Computed values

[r2SCAN+U] CeCrBO₅ in C2/c, monoclinic: effective density of states in the valence band at room temperature = 3.7e+20 per cm³, energy separation to the next valence band of the same spin = 0.48 eV, absolute energy difference between the majority- and minority-spin VBMs = 1.59 eV
[r2SCAN+U] CuTi3Sn2(PO4)6 in P1: effective density of states in the valence band at room temperature = 1e+21 per cm³, energy separation to the next valence band of the same spin = 0.72 eV, absolute energy difference between the majority- and minority-spin VBMs = 0.55 eV